aluminium nitride, vacancy on the Al sublattice neighboring Y replacing Al (VAl–YAl), charge -1, spin 1, about Cs symmetry, nucleus: N with 3 Al at 1.86 to 1.88 Å, with the most spin, mean of 2 alike by HSE06 -> a_iso(¹⁴N) 15.6 MHz, nitrogen-14 anisotropic hyperfine parameter (A∥ − a)/2 17.6 MHz, e²Qq/h (¹⁴N) 5.05 MHz, EFG asymmetry parameter η 0.03, ∫(ρ↑ − ρ↓) dV over the atom's Voronoi cell 0.769 electrons, atomic s spin population ρ_s (PAW sphere) 0.021 electrons
cubic boron nitride, vacancy on the B sublattice neighboring C replacing B (VB–CB), charge 0, spin 1, about Cs symmetry, nucleus: N with 3 B at 1.51 to 1.52 Å, with the most spin by PBEsol on HSE06 geometries -> a_iso(¹⁴N) 17.8 MHz, nitrogen-14 anisotropic hyperfine parameter (A∥ − a)/2 12.2 MHz, e²Qq/h (¹⁴N) 1.02 MHz, ∫(ρ↑ − ρ↓) dV over the atom's Voronoi cell 0.471 electrons
sinoite (disilicon dinitride oxide), N-on-O antisite defect neighboring Al replacing Si (NO–AlSi), charge 0, spin 1, about C1 symmetry, nucleus: N with 1 Si at 1.75 Å and 1 Al at 1.88 Å, part of the defect and with the most spin by HSE06 -> a_iso(¹⁴N) 19.6 MHz, nitrogen-14 anisotropic hyperfine parameter (A∥ − a)/2 -20.6 MHz, e²Qq/h (¹⁴N) -5.15 MHz, EFG asymmetry parameter η 0.06, ∫(ρ↑ − ρ↓) dV over the atom's Voronoi cell 1.672 electrons, atomic s spin population ρ_s (PAW sphere) 0.035 electrons
wurtzite GaN (P63mc), Li on Ga's site next to Zn on Ga's site, charge -1, spin 1, about Cs symmetry, nucleus: N with 3 Ga at 1.91 to 1.92 Å and 1 Zn at 2.03 Å, 5.32 Å from the atom with the most spin by PBEsol on HSE06 geometries -> a_iso(¹⁴N) 4.47 MHz, nitrogen-14 anisotropic hyperfine parameter (A∥ − a)/2 2.69 MHz, e²Qq/h (¹⁴N) -0.20 MHz, ∫(ρ↑ − ρ↓) dV over the atom's Voronoi cell 0.113 electrons
β-Si3N4 (P63/m), Bi on Si's site, charge -2, spin 1/2, about Cs symmetry, nucleus: N with 2 Si at 1.66 to 1.67 Å and 1 Bi at 2.39 Å, 2.39 Å from the atom with the most spin, mean of 2 alike by HSE06 -> a_iso(¹⁴N) 27.1 MHz, nitrogen-14 anisotropic hyperfine parameter (A∥ − a)/2 4.28 MHz, e²Qq/h (¹⁴N) -1.92 MHz, EFG asymmetry parameter η 0.41, ∫(ρ↑ − ρ↓) dV over the atom's Voronoi cell 0.097 electrons, atomic s spin population ρ_s (PAW sphere) 0.009 electrons